TiVO4 (space group Cmmm, no. 65), neutral interstitial H (H_{i}), supercell of 24 atoms by r²SCAN -> density of states N(E) averaged over approximately E_F ± 0.4 eV 0.286 states/eV per atom, spin polarization near E_F 99.58 %, total magnetic moment per cell 5 μ_B, maximum spin magnetic moment on a single atom 1.194 μ_B
CdHgTe2 (110) surface (space group Pmc21, no. 26), 4.0 Å slab by HSE -> calculated E_g (direct) 1.978 eV
L10 NiPt (space group P4/mmm, no. 123) by GGA-PBEsol -> total magnetic moment per atom 0.48 μB/atom [experimental value: NiPt (disordered, Fm-3m): saturation moment per atom 0.25 μB (disordered, vibrating sample magnetometer)]
NiBr2 (space group R-3m), sheet, 1 layer by LDA -> conduction band minimum below the vacuum level 5.55 eV
MnCoAs (space group P-62m) by MACE-MPA-0 (machine-learned potential) -> single-crystal elastic constant C44 54.97 GPa, highest Γ-point phonon frequency of the simulation cell 275.2 cm⁻¹
GaS, Pb substituting for Ga in a sheet, 1 in 18 by GGA-PBEsol (remark: doubtful) -> work function Φ 4.61 eV
Li2MgHg (space group P4/mmm, no. 123) by GGA-PBE -> volumetric mass density 5.223 g/cm3, mean nearest-neighbour distance 2.985 angstrom, avg. distance from Hg to its 8 NNs 2.985 angstrom, avg. distance from Mg to its 8 NNs 2.985 angstrom
Co4HfZrSi4 (space group Cmmm, no. 65) by GGA-PBEsol -> formation energy per atom -0.86 eV atom⁻¹
KMgAs (11-20) surface (space group P63mc, no. 186), 6.7 Å slab by GGA-PBE (remark: doubtful: it includes the strain energy of another functional's geometry) -> γ_surf 0.42 J/m2
SnSi4C5 (space group R3m, no. 160) by PW91 (remark: doubtful: it includes the strain energy of another functional's geometry) -> formation energy per atom 0.04 eV atom⁻¹
ZrTaN2 (space group P-6m2, no. 187), neutral Ta vacancy (VTa), pure-element reservoirs, 36-atom supercell by revPBE (remark: doubtful: it includes the strain energy of another functional's geometry) -> energy of formation 2.36 eV
InGa3Se4 (space group P3m1, no. 156), Zn dopant on a Ga site (ZnGa) (site 2 of 3), site fraction 1/12 by LDA (remark: doubtful) -> total magnetic moment per cell 0.000 μ_B, maximum spin magnetic moment on a single atom 0.000 μ_B